With HISS, we obtain for the O self-interstitial in low quartz (silicon(IV) oxide) (N↑ − N↓ equivalent to 1 μB at q = -1 and 0 μB at q = -2, higher-lying local minimum at q = -2) (remark: this method missed its lab check) an ε(-/2-) − E_v of 5.37 eV and an E_c − ε(-/2-) of 3.61 eV.
With r2SCAN+rVV10, we obtain for wurtzite GaN with Y on 25% of the cation sites (stress-free, one quasi-random Ga36Y12N48 cell) a V per cation of 25.46 Å³, an axial ratio c/a of 1.577 and a ū (cell-averaged internal parameter) of 0.3863.